First-principles data

Mo2PtNi (space group Pmm2, No. 25) was studied in hybrid DFT (HSE06), where its ΔEf equals -0.11 eV per atom.

Within rVV10, GeScSbSe (space group P3m1, No. 156) is found to have a ΔEf of -0.57 eV per atom.

Within PET-OMAD-S (machine-learned potential), Sc2AsSe (space group Pmmn, No. 59) is found to have a ΔEf of -1.62 eV per atom.

Cu7Si (space group Fm-3m, No. 225) was studied in WC, where its ΔEf equals -0.06 eV per atom.